Calculations on In3As2 [No. 164] with r2SCAN+rVV10 yield a calculated density of 6.06 g/cc, a decomposition energy (negative if stable) of 343 meV/atom, a cohesive energy (E_coh) of 2.76 eV/atom and a D(EF) of 0.30 per eV per atom.
Calculations on Co3Th [No. 11] with r2SCAN yield a largest local moment of 1.81 Bohr magnetons, a saturation magnetisation μ_0M_s of 0.00 T, an absolute value of the spin polarization at EF of 0.00 % and an energetic preference for ferromagnetism over the lowest-lying alternative ordering of -27 meV per magnetic atom.
With PBE0, we obtain for BaCaSiO4 [P212121] a theoretical minimum direct band gap of 7.51 eV, a calculated density of 4.56 g/cc and a decomposition energy (negative if stable) of 26 meV/atom.
With r2SCAN, we obtain for the SnAlAgSe4 (100) surface [No. 74] a specific surface energy of 0.4 J m-2.
With r2SCAN+rVV10, we obtain for PtEu3Cl3 [No. 214] a volume per atom of 29 Å³/atom.
With r2SCAN+rVV10, we obtain for In4Sb3Se [No. 121] a modulus of rigidity of 10 GPa and an E of 28 GPa.
With r2SCAN, we obtain for La8Bi7O28(AsO4) [P2] a volume per atom of 15 Å³/atom.
With r2SCAN+rVV10, we obtain for the (111) surface of Hf6AgHg [Pm-3] an electron work function of 3.6 eV.
With r2SCAN, we obtain for SrNaSbO4 [No. 14] a bulk modulus K of 82 GPa.
With r2SCAN, we obtain for Y3SrGe4 [No. 59] a heat of formation of -0.9 eV/atom.
Calculations on Ta2NbOs2 [I4/mmm] with r2SCAN yield a bulk modulus K of 266 GPa.
With r2SCAN, we obtain for ZnHoPO [No. 166] a heat of formation of -2.1 eV/atom.